{"formula": "electron-impact dissociative attachment of GaH(AsH3) gas forming Ga(AsH3) and H⁻", "xc": "PBE0-D3(BJ)//ωB97X-D3(BJ)", "remark": "not checked against measurements", "0 K thermochemical threshold energy [eV]": 2.10}
{"formula": "gas-phase ion-pair formation e⁻ + InMe3(SMe2) → InMe3⁻ + Me2S⁺ + e⁻", "xc": "ωB97M-V//ωB97X-D3(BJ)", "remark": "not checked against measurements", "0 K thermochemical threshold energy [eV]": 8.91}